DFT results

r2SCAN+D3(BJ)-ATM+SOC run on (100)-oriented Y2Sb surface [I4/mmm], 4.4 Å thick film finished: D(E) averaged from about 0.2 eV below to about 0.2 eV above EF = 1.512 states/eV per atom
GGA-PBEsol run on In2PtHf6 [P-62m], neutral indium interstitial, 27-atom supercell finished: D(E) averaged from about 0.4 eV below to about 0.4 eV above EF = 0.833 states/eV per atom
r²SCAN run on AlIn2Sc5 [I4/mmm] finished: unit-cell parameter a = 4.428 angstrom, lattice constant c = 18.07 angstrom, mass per unit volume = 4.512 g cm⁻³, mean nearest-neighbour distance = 3.117 angstrom, shortest interatomic distance = 3.112 angstrom
MS1 run on CdSe [Fm-3m], Sb substituting for Cd, 1 in 16 finished: calculated E_LUMO − E_HOMO = 0.000 eV
HSEsol run on HoOF [R-3m] finished: magnetization M = 1.33 μB per atom
GGA-PBEsol run on Pt2LaMg2 [I4/mmm], gold incorporated on the platinum sublattice, site fraction 1/10 finished: ΔE_sub = 0.50 eV
HSE06 run on A15 PdV3, calcium incorporated on the vanadium sublattice, Ca doping level: 4.17% finished: D(E) averaged from about 0.4 eV below to about 0.4 eV above EF = 0.784 states/eV per atom
AM05 run on SnNb5 [Cmmm] finished: D(E) averaged from about 0.2 eV below to about 0.2 eV above EF = 0.878 states/eV per atom
GGA-PBEsol run on Ir8Cu [I4/mmm], (100) surface, 8.1 Å film finished: work function φ = 5.05 eV
HSE06 run on GaAuGeSe4 [C2] finished: unit-cell parameter a = 8.111 angstrom, lattice parameter b = 10.70 angstrom, lattice constant c = 5.735 angstrom, mass per unit volume = 6.187 g cm⁻³, mean nearest-neighbour distance = 2.421 angstrom, mean nearest-neighbour (NN) distance of gallium for a coordination number of 4 = 2.435 angstrom
HSE06 run on (11-20)-oriented ZnAg4Mg2Ba surface [R-3m], 6.9 Å thick film finished: work function φ = 3.19 eV
WC run on MgIn2Ga2 [P4/mbm], (100) surface, 10.8 Å film (remark: doubtful: it includes the strain energy of another functional's geometry) finished: γ_surf = 0.68 J/m^2
GGA-PBEsol run on Ba6AgN [R-3] finished: D(E) averaged from about 0.4 eV below to about 0.4 eV above EF = 1.159 states/eV per atom
HSE06 run on CuScSrTe3 [Cmcm] finished: formation enthalpy = -1.33 eV atom⁻¹
GGA-PBEsol run on MnRbO2 [P-1], neutral oxygen vacancy defect (site 6 of 6), 24-atom cell, chemical potentials of the pure elements (remark: not the ground state; doubtful: the run may have ended in a false, metastable or unconverged electronic or spin state) finished: formation energy E_f = 4.11 eV
TM run on Hf2NbSnS8 [P2/m], sheet, 2 layers finished: work function φ = 5.52 eV
HSE06 run on La3P2S [P-3m1], neutral phosphorus vacancy defect, 54-atom cell, chemical potentials of the pure elements (remark: doubtful: it includes the strain energy of another functional's geometry) finished: formation energy E_f = 4.07 eV
LDA (VWN) run on CrZrB [P4/nmm] finished: D(E) averaged from about 0.2 eV below to about 0.2 eV above EF = 0.632 states/eV per atom
DD-r2SCANH run on Na2HgBr4 [Cmmm], neutral Hg-on-Na antisite, 28-atom cell (remark: doubtful) finished: calculated largest energy gap near the Fermi level = 1.941 eV
optB86b-vdW run on PtZrHfSe6 [Cm], two-dimensional (2D) nanosheet, 1-layer finished: calculated direct band gap = 0.649 eV
HSE06 run on Al3Ba2 [P-1] finished: D(E) averaged from about 0.4 eV below to about 0.4 eV above EF = 0.475 states/eV per atom
PET-OMat-S (machine-learned potential) run on ScYSi3Ge3 [C2/m] finished: Hill shear modulus = 47.36 GPa, isotropic Young's modulus in the Voigt–Reuss–Hill (VRH) scheme = 118.4 GPa, highest Γ-point phonon frequency of the simulation cell = 405.0 cm^-1, E_mix (ref. Y2Si3Ge3 and Sc2Si3Ge3, both C2/m) = 14.10 meV atom⁻¹, Poisson's ratio (Voigt–Reuss–Hill average) = 0.250, polycrystalline longitudinal sound velocity = 5.456 km s⁻¹
LDA run on Zr2RhNi6 [C2/m], (001) surface, 12.0 Å film finished: work function φ = 4.76 eV
GGA-PBEsol run on uraninite (UO2), nitrogen incorporated on the oxygen sublattice, site fraction 1/16 finished: net μ_spin per cell = 15 μB, largest local spin magnetic moment μ_spin = 1.562 μB